Ag replacing Cu at the (112)[1-10] STGB in θ-CuAl₂, most stable site, one solute atom per 0.83 nm² / r2SCAN / r_min(Ag–Al) measured from the solute: 2.50 Å / r_min(Ag–Cu) measured from the solute: 2.60 Å / Voronoi cell volume of the Ag solute: 15.2 Å³